Si: silicon with 2 Pd and 1 H added, in charge state +1, structure dd74fc was studied in PBEsol, where its energy relative to the initial configuration equals -0.77 eV.